First-principles data

- YTe (P6_3/mmc): r2SCAN+rVV10 (remark: metallic, and in good metals electrons carry most of the heat) bulk over shear modulus 2.11, longitudinal sound speed 4.26 km/s, transverse sound speed 2.30 km/s, mean sound speed 2.56 km/s, Debye temperature 248 K, minimum lattice thermal conductivity 0.52 W/(m K)
- Sc3Ni4Ge2Si2 (Immm): r2SCAN meta-GGA (remark: metallic, and in good metals electrons carry most of the heat) bulk over shear modulus 1.51, longitudinal sound speed 6.76 km/s, transverse sound speed 4.01 km/s, mean sound speed 4.44 km/s, Debye temperature 543 K, minimum lattice thermal conductivity 1.4 W/(m K)
- ZrRuRhIn (F-43m): r2SCAN meta-GGA (remark: metallic, and in good metals electrons carry most of the heat) bulk over shear modulus 2.01, longitudinal sound speed 5.59 km/s, transverse sound speed 3.06 km/s, mean sound speed 3.41 km/s, Debye temperature 397 K, minimum lattice thermal conductivity 0.99 W/(m K)
- NaLiPbF6 (P-31c): r2SCAN meta-GGA bulk over shear modulus 1.91, longitudinal sound speed 3.50 km/s, transverse sound speed 1.94 km/s, mean sound speed 2.17 km/s, Debye temperature 271 K, minimum lattice thermal conductivity 0.73 W/(m K)
- La2Ru2CP2 (C2/m): r2SCAN meta-GGA (remark: metallic, and in good metals electrons carry most of the heat) bulk over shear modulus 2.01, longitudinal sound speed 5.45 km/s, transverse sound speed 2.98 km/s, mean sound speed 3.32 km/s, Debye temperature 374 K, minimum lattice thermal conductivity 0.91 W/(m K)
- Ti3Ni (Pm-3n): r2SCAN meta-GGA (remark: metallic, and in good metals electrons carry most of the heat) bulk over shear modulus 3.53, longitudinal sound speed 5.84 km/s, transverse sound speed 2.65 km/s, mean sound speed 2.99 km/s, Debye temperature 361 K, minimum lattice thermal conductivity 1.0 W/(m K)
- LaBC (P212121): r2SCAN meta-GGA (remark: metallic, and in good metals electrons carry most of the heat) bulk over shear modulus 2.05, longitudinal sound speed 5.40 km/s, transverse sound speed 2.94 km/s, mean sound speed 3.28 km/s, Debye temperature 390 K, minimum lattice thermal conductivity 1.0 W/(m K)
- TaV2Mo2 (R-3m): r2SCAN meta-GGA (remark: metallic, and in good metals electrons carry most of the heat) bulk over shear modulus 2.94, longitudinal sound speed 5.59 km/s, transverse sound speed 2.70 km/s, mean sound speed 3.04 km/s, Debye temperature 365 K, minimum lattice thermal conductivity 1.0 W/(m K)
- LaNi5Ge2 (Immm): r2SCAN meta-GGA (remark: metallic, and in good metals electrons carry most of the heat) bulk over shear modulus 2.79, longitudinal sound speed 5.05 km/s, transverse sound speed 2.49 km/s, mean sound speed 2.79 km/s, Debye temperature 341 K, minimum lattice thermal conductivity 0.94 W/(m K)
- inverse Heusler Fe2NiAl: r2SCAN meta-GGA (remark: metallic, and in good metals electrons carry most of the heat) bulk over shear modulus 1.82, longitudinal sound speed 6.67 km/s, transverse sound speed 3.76 km/s, mean sound speed 4.18 km/s, Debye temperature 550 K, minimum lattice thermal conductivity 1.5 W/(m K)
- BaYCuTe2S (Cmcm): r2SCAN+rVV10 bulk over shear modulus 1.59, longitudinal sound speed 4.03 km/s, transverse sound speed 2.35 km/s, mean sound speed 2.61 km/s, Debye temperature 257 K, minimum lattice thermal conductivity 0.53 W/(m K)
- MnCo (Pm-3m): r2SCAN meta-GGA (remark: metallic, and in good metals electrons carry most of the heat) bulk over shear modulus 1.76, longitudinal sound speed 6.61 km/s, transverse sound speed 3.76 km/s, mean sound speed 4.18 km/s, Debye temperature 551 K, minimum lattice thermal conductivity 1.5 W/(m K)